Calculated properties

Within DFT-PBEsol, rhombohedral CsLuTe2 (R-3m) (remark: without LO-TO splitting) is found to have a highest zone-center phonon of 142 cm⁻¹.
Within SevenNet-0 (machine-learned potential), tetragonal Sr2ScO3F (P4/nmm) (remark: without LO-TO splitting) is found to have a highest zone-center phonon of 627 cm⁻¹.
Within DFT-PBEsol, rhombohedral Sc2SbSe (R-3m) (remark: without LO-TO splitting) is found to have a highest zone-center phonon of 244 cm⁻¹.
tetragonal CoNi5Cu4 (P4/mmm) was studied in MACE-MPA-0 (machine-learned potential) (remark: without LO-TO splitting), where its highest zone-center phonon equals 258 cm⁻¹.
TiTaPtAl3 (Amm2) was studied in PET-OMAD-S (machine-learned potential) (remark: without LO-TO splitting), where its highest zone-center phonon equals 364 cm⁻¹.
tetragonal Rh4NiIn5 (P4/mmm) was studied in DFT-PBEsol (remark: without LO-TO splitting), where its highest zone-center phonon equals 192 cm⁻¹.
Within DFT-PBEsol, rhombohedral MgAg4Al2 (R-3m) (remark: without LO-TO splitting) is found to have a highest zone-center phonon of 286 cm⁻¹.
Within DFT-PBEsol, trigonal HfTaSi2C4 (P3m1) (remark: without LO-TO splitting) is found to have a highest zone-center phonon of 807 cm⁻¹.
Within SevenNet-0 (machine-learned potential), trigonal K2AgVCl6 (P-3m1) (remark: without LO-TO splitting) is found to have a highest zone-center phonon of 273 cm⁻¹.
Within DFT-PBEsol, LiBa2RuO6 (Fm-3m) (remark: doubtful; without LO-TO splitting) is found to have a highest zone-center phonon of 714 cm⁻¹.
Within DFT-PBEsol, rhombohedral FeCuO3 (R-3) (remark: not the ground state; without LO-TO splitting) is found to have a highest zone-center phonon of 617 cm⁻¹.
trigonal CoAg2Cu3 (P-3m1) was studied in EAM (force field) (remark: without LO-TO splitting), where its highest zone-center phonon equals 266 cm⁻¹.